Q: What does DFT-HSE06 give for rhombohedral AlBP2 (R3m) (at 3 GPa)?
A: The computed direct gap Eg,dir is 2.478 eV.

Task: estimate the r2SCAN0 result for rhombohedral InAl5N6 (R3).
Answer: computed direct gap Eg,dir 5.320 eV

Q: What does DFT-r2SCAN give for SrZrSi2O7 (Cmcm)?
A: The computed direct gap Eg,dir is 5.365 eV.

Q: What does HISS give for monoclinic ordered In0.5Ga0.5S0.75Se0.25 (Cm)?
A: The computed direct gap Eg,dir is 2.237 eV.

Task: estimate the DFT-HSE06 result for Li2CdBr4 (P-42m).
Answer: computed direct gap Eg,dir 4.468 eV

Task: estimate the DFT-HSE06 result for monoclinic Na2In3Br5 (C2/m).
Answer: computed direct gap Eg,dir 2.525 eV

Measurements on ZnSe (F-43m) find a band gap of 2.7 eV (p-type).
Q: What does DFT-PBEsol give for zinc selenide (-3% uniaxial strain along [001])?
A: The computed direct gap Eg,dir is 1.167 eV.

Task: estimate the DFT-HSE06 result for B2Ga2Al3As7 (R3m).
Answer: computed direct gap Eg,dir 0.954 eV